Calculated properties

1. ordered Hf0.5Zr0.5O2 (Pc): PET-OMat-S (machine-learned potential) wavenumber of the lowest-lying optical phonon at the Brillouin zone centre (negative if imaginary) 101.6 cm^-1